r2SCAN gives In on C's site in Si2CN4 [Aea2] a local magnetic moment on the In atom in charge state +2, within its PAW sphere of -0.01 μB and a local magnetic moment on the In atom in charge state -2, within its PAW sphere of 0.26 μB.